With LDA, we obtain for Pb8 Te1 (I4/mmm, no. 139) a density of electronic states g(E) within roughly 0.2 eV on either side of the Fermi level of 0.590 states/eV per atom.
Calculations on a Cu2 Mg3 Rh1(110) slab (P4/mmm, no. 123) (d_slab = 4.4 Å) with HSE06 yield a density of electronic states g(E) within roughly 0.2 eV on either side of the Fermi level of 0.433 states/eV per atom.
Calculations on a neutral N vacancy defect (site 2 of 3) in C1 Cr1 N3 Ti3 (R3m, no. 160) (calculated in a cell of 32 atoms) with r²SCAN yield a density of electronic states g(E) within roughly 0.4 eV on either side of the Fermi level of 0.308 states/eV per atom, a spin polarization ratio near the Fermi energy of -17.73 %, a total magnetic moment per cell of 8.582 Bohr magnetons and a largest atomic spin magnetic moment of 2.573 Bohr magnetons.
With PBEsol, we obtain for As2 Au1 Ba2 Cu1 (P-6m2, no. 187) a min. optical phonon freq. at Γ (imag. as negative) of 60.12 cm⁻¹.
Calculations on a sheet of Bi5SbSe3Te6 (Cm) (1 layer) with HSE06+D3(BJ) yield a calculated direct band gap of 1.503 eV.
Calculations on O substituting for S in S2 Ta1 (R-3m, no. 166) (with 3.12% oxygen) with HISS (remark: doubtful: a reported test of magnetic order or of stability may not show what is said of it) yield a density of electronic states g(E) within roughly 0.4 eV on either side of the Fermi level of 0.221 states/eV per atom.
With AM05, we obtain for an In1 Sb2 Zr1(010) slab (Amm2, no. 38) (d_slab = 4.0 Å) a WF of 4.5 eV.
Calculations on an Ag9 Cu1(100) slab (C2/m, no. 12) (d_slab = 9.9 Å) with HSE06 (remark: doubtful: it includes the strain energy of another functional's geometry) yield a surface energy σ of 0.8 J m⁻².
With r²SCAN+rVV10, we obtain for a neutral Zn vacancy defect in Co1 O4 Sn1 Zn1 (Imma, no. 74) (calculated in a cell of 28 atoms) a total magnetic moment per cell of 14 Bohr magnetons and a largest atomic spin magnetic moment of 2.845 Bohr magnetons.
Calculations on Bi2 In6 Ni1 (P-62m, no. 189) with LDA (remark: doubtful: it includes the strain energy of another functional's geometry) yield a formation energy per atom of 0.0 eV/atom.
Calculations on As substituting for Sn in Ca1 Mg1 Sn1 (P4/nmm, no. 129) (substitution level 1/8) with vdW-DF2 (remark: doubtful: it includes the strain energy of another functional's geometry) yield a ΔE_sub of -0.5 eV.
Calculations on the (110) surface of FePt4Ni4 (I4/mmm) (11.1 Å film) with MACE-MPA-0 (machine-learned potential) yield a surface energy σ of 1.8 J m⁻².
Calculations on the (10-10) surface of MgHfSn2 (R-3m) (5.7 Å film) with HSE06 (remark: doubtful) yield a density of electronic states g(E) within roughly 0.2 eV on either side of the Fermi level of 0.421 states/eV per atom.
Calculations on IrIn2 (I4/mcm) with HSE06 yield a density of electronic states g(E) within roughly 0.2 eV on either side of the Fermi level of 0.376 states/eV per atom.
Calculations on Pb substituting for Ag in LiAgGa2S4 (I-4) (1 in 4) with LAK yield a calculated widest band gap in the vicinity of the Fermi level of 2.180 eV and a calculated HOMO-LUMO energy gap ΔE_HL of 0.000 eV.
With PBEsol, we obtain for HfZrRuCo (F-43m) a min. optical phonon freq. at Γ (imag. as negative) of 161.4 cm⁻¹.
With r²SCAN, we obtain for the (10-11) surface of Pd2Ni3 (R-3m) (4.5 Å film) a WF of 4.8 eV.
Calculations on Cu1 Nb1 Ti1 (P4/nmm, no. 129) with PET-OMat-S (machine-learned potential) yield a C44 of 29.11 GPa, a ν_H of 0.380, a longitudinal wave speed c_L in a polycrystal of 5.034 km s⁻¹, a speed of sound (shear waves, polycrystal) of 2.214 km s⁻¹ and an elastic Debye temperature θ_D of 297.0 K.
With HSE06, we obtain for Fe1 P2 Ru1 (Pmc21, no. 26) (remark: doubtful) a formation energy per atom of -0.5 eV/atom.
With PBEsol, we obtain for a neutral O vacancy defect in Bi1 O1 Sc2 (P4/nmm, no. 129) (calculated in a cell of 32 atoms) a density of electronic states g(E) within roughly 0.4 eV on either side of the Fermi level of 0.472 states/eV per atom.
Calculations on a B2 Ta3(101) slab (P4/mbm, no. 127) (d_slab = 4.3 Å) with HSE12s yield a WF of 3.8 eV.
In the lab, Al2O3 (amorphous) shows an electron affinity of 3 eV. Calculations on the (010) surface of Al2O3 (C2/c) (11.5 Å film) with r²SCAN yield a CBM depth below vacuum of 3.1 eV.
Calculations on a Pd1 Pt2 Te6(10-10) slab (P-31m, no. 162) (d_slab = 12.1 Å) with HSE06 yield a calculated E_gap of 0.0 eV.
Calculations on a neutral Mn vacancy in Mn2Sb2O7 (Fd-3m) (44-atom cell) with HSE06 (remark: not the ground state) yield a total magnetic moment per cell of 33 Bohr magnetons and a largest atomic spin magnetic moment of 4.615 Bohr magnetons.
Calculations on a Hf1 P2 Y1(11-20) slab (R-3m, no. 166) (d_slab = 5.7 Å) with PBEsol yield a density of electronic states g(E) within roughly 0.2 eV on either side of the Fermi level of 0.411 states/eV per atom.
With r²SCAN+SOC, we obtain for a Ba1 In3 Pt1(100) slab (P4/nmm, no. 129) (d_slab = 4.8 Å) (remark: doubtful: it includes the strain energy of another functional's geometry) a surface energy σ of 0.7 J m⁻².
Calculations on Ag2 F8 Pd1 Sn1 (P-1, no. 2) with HSE06 yield a calculated direct band gap of 2.861 eV.
Calculations on the (100) surface of VW (P4/nmm) (9.2 Å film) with r²SCAN+SOC yield a density of electronic states g(E) within roughly 0.2 eV on either side of the Fermi level of 1.026 states/eV per atom.
With PBEsol, we obtain for ordered Zr0.5Ti0.5Pd7 (P4/mmm, no. 123) a density of electronic states g(E) within roughly 0.4 eV on either side of the Fermi level of 0.973 states/eV per atom.
With r²SCAN+D3(BJ), we obtain for a neutral Cu interstitial in MgSn3Zn2O6 (Cm) (24-atom cell, from the pure elements) (remark: doubtful: a label or description may not fit the structure that was computed) an E_f of 2.7 eV.
With r²SCAN+D3(BJ)-ATM, we obtain for Ba substituting for K (8-fold site) in K2 P3 (Fddd, no. 70) (substitution level 1/16) a ΔE_sub of -0.5 eV.
With PET-OMat-S (machine-learned potential), we obtain for Co1 Fe5 Mn3 (Imm2, no. 44) a G_Hill of 80.14 GPa, a modulus of elasticity (Hill average) of 205.8 GPa, a maximum zone-centre phonon frequency ω_max of the modelled cell of 283.8 cm⁻¹, a ν_H of 0.284, a longitudinal wave speed c_L in a polycrystal of 5.681 km s⁻¹ and a speed of sound (shear waves, polycrystal) of 3.119 km s⁻¹.